Compound & Symmetry & Method & Shear modulus [GPa] & Tensile modulus [GPa] & ν & Density [g/cm^3] & Bulk modulus [GPa] & A$_{U}$ & measured \\
\hline
SrLa2RhO6 & P21/c & r2SCAN & 45.5 & 123 & 0.35 & 6.46 & 136 & 1.1 & - \\
breyite (CaSiO3) & P-1 & r2SCAN & 43.0 & 110 & 0.28 & 3.08 & 79.8 & 1.1 & density 2.909 g/cm³ (wollastonite, at STP); CaSiO3 (cubic perovskite, Pm-3m): bulk modulus 236 GPa (300 K, isothermal, third-order Birch-Murnaghan fit, P-V equation of state) \\
Mo$_{2}$As$_{3}$ & C2/m & r2SCAN & 75.9 & 189 & 0.25 & 7.93 & 122 & 1.5 & - \\
Y4InAlO & Cmcm & r2SCAN & 42.4 & 106 & 0.25 & 4.93 & 69.3 & 0.40 & - \\